Computed values

crystal & space group & functional & remark & formation energy referenced to the Pm phases of Ga$_{3}$AlP$_{2}$Sb$_{2}$ and Ga$_{3}$AlP$_{2}$As$_{2}$ [meV per atom] \\
\hline
ordered Ga$_{0.75}$Al$_{0.25}$P$_{0.5}$Sb$_{0.25}$As$_{0.25}$ & P1, #1 & OFR2 & doubtful: it includes the strain energy of another functional's geometry & 11.37 \\